DFT results

clean Mo(110) vs. a-Si3N4 bearing 4.3 NH2/nm² and 4.3 NH/nm², initial uptake of MoCl5 after the inhibitor diethyl disulfide (100 Pa; a full layer wherever it stays), under 10 Pa of precursor; transition-state theory on rev-vdW-DF2//r2SCAN+rVV10 (no better than guessing on published processes) (remark: this method missed its lab check on sticking probabilities; first steps on ideal surfaces, not a film's selectivity; one patch of a glass that a learned potential made; the slab has a lower form; this approach missed its lab check on selectivity; uptake on Mo(110) is rough; uptake on Si3N4 may be too high); log10 of the uptake rate ratio of Mo(110) to Si3N4 at 250 °C 0.0; log10 of the uptake rate ratio of Mo(110) to Si3N4 at 400 °C 0.5